DFT results

- K2MnV2O7 (P-421m), (001) surface, ending in 2 K over 2 O, from the bulk band edges: DFT-HSE06 CBM depth below vacuum 0.66 eV
- SrCaCu(PO4)2 (P-1), (01-1) surface, ending in O over O and CuO2, from the bulk band edges: DFT-r2SCAN CBM depth below vacuum 4.45 eV